First-principles data

With DFT-LDA, we obtain for GaInAuCa in Cmc2_1 an electronic density of states near the Fermi level (within about 0.2 eV) of 0.329 states/eV per atom.
Calculations on Al3PdSc3Si2 in P-62m with DFT (PBEsol) yield an electronic density of states near the Fermi level (within about 0.2 eV) of 0.414 states/eV per atom, a G_VRH of 75.17 GPa, an E_Hill of 185.1 GPa, a C11 of 195.4 GPa, a C12 of 69.90 GPa and a C13 of 75.43 GPa.
With r²SCAN+rVV10, we obtain for Ni2HfTe3(001) in C2/m (thickness t = 7.1 Å) an electronic density of states near the Fermi level (within about 0.2 eV) of 0.751 states/eV per atom.
With r²SCAN+SOC, we obtain for In5PAs4(100) in I4/mmm (thickness t = 4.0 Å) an electronic density of states near the Fermi level (within about 0.2 eV) of 0.277 states/eV per atom.
With HSE06 hybrid DFT, we obtain for the (11-20) surface of Ni3GeSi in P-6m2 (5.7 Å film) an electronic density of states near the Fermi level (within about 0.2 eV) of 0.324 states/eV per atom.
With MS-PBEl, we obtain for YIrSi3 in I4mm an electronic density of states near the Fermi level (within about 0.2 eV) of 0.273 states/eV per atom.
With PBEsol+SOC, we obtain for CsCuF3 in P4/mbm an electronic density of states near the Fermi level (within about 0.2 eV) of 0.232 states/eV per atom, a largest local spin magnetic moment μ_spin of 0.130 μB and a largest orbital moment magnitude on any atom of 0.017 μB.
With DFT-LDA, we obtain for SnCuAg2Se4(100) in I-42m (thickness t = 14.2 Å) an electronic density of states near the Fermi level (within about 0.2 eV) of 0.502 states/eV per atom.